PBE gives SrAgOF [P4/nmm] (at 8 GPa) a calculated minimum direct energy gap of 0.522 eV.